Task: estimate the MACE-MPA-0 (machine-learned potential) result for monoclinic Ni3RuTi4Si4 [Pm].
Answer: shear modulus (Hill average) 79.99 GPa, Young's modulus (Hill average) 206.8 GPa, Poisson's ratio (Hill average) 0.292, longitudinal speed of sound in a polycrystal 6.795 km/s, transverse speed of sound in a polycrystal 3.680 km/s and elastic Debye temperature 512.1 K

Task: estimate the PBEsol result for tetragonal LaNaS2 [I41/amd] (initial space group Fdd2, No. 43).
Answer: energy relative to the I41/amd structure 0.07 meV/atom

Task: estimate the HSE06@PBE result for wurtzite ZnO [P63mc] (+1.5% biaxial strain in the (0001) plane, other dimensions held).
Answer: computed band gap 2.52 eV
When unstrained ZnO (P63mc) is measured, the band gap is 3.37 eV (300 K).

Task: estimate the LDA result for trigonal TiSi2C3 [P3m1] (remark: doubtful: it includes the strain energy of another functional's geometry).
Answer: formation energy -0.17 eV per atom